Computed values

Within r2SCAN+D3(BJ), the (110) face of copper diphosphide (CuP2) (P2_1/c, no. 14) (10.6 Å thick layer) (remark: doubtful: it includes the strain energy of another functional's geometry) is found to have a surface energy γ of 1.09 J m-2.